First-principles data

With r²SCAN, we obtain for Y4N2Te3 in C2/m, No. 12 a calculated electronic band gap of 1.24 eV. Calculations on CaMg(AsO4)(OH) in P212121 with r²SCAN yield a bulk elastic modulus of 94 GPa. With r²SCAN, we obtain for yttrium scandate (YScO3) in P63cm, No. 185 a D_calc of 4.52 g/cm³, an E_compound − E_competing phases of 24 meV per atom and an E_coh of 7.18 eV/atom. Measurements on YScO3 (perovskite, Pnma) find a density of 4.931 g/cm³ (from unit-cell volume). With r²SCAN, we obtain for a (11-1)-oriented surface of Pb3Cd2S3F4 in C2, No. 5 a surface energy per unit area of 0.39 J/m². Calculations on BaTi4Tc6As2 in P4/mmm, No. 123 with a learned potential, on a structure that the potential relaxed and DFT didn't yield a MLIP-relaxed volume (no DFT relaxation) of 17.38 Å^3/atom, a ΔE_f with both energy and relaxation from an ML potential instead of DFT of -0.418 eV/atom and a MLIP energy above competing phases (MLIP-relaxed structure, no DFT relaxation) of 211 meV per atom. Calculations on Ni3In2Bi in P6/mmm, No. 191 with r²SCAN yield a D_calc of 9.50 g/cm³, an E_compound − E_competing phases of 72 meV per atom, an E_coh of 3.58 eV/atom and a DOS(E_F) of 0.47 per eV per atom. With r²SCAN, we obtain for BiAlSiO5 in P21/c, No. 14 a D_calc of 6.09 g/cm³, an E_compound − E_competing phases of 27 meV per atom and an E_coh of 5.66 eV/atom. With RPA, on RPBE's structures, we obtain for the (10-14) surface of Ti2CN in R-3m (sites: 1) an adsorption energy ΔE_ads of H at the random-phase approximation (RPA) level of 0.20 eV.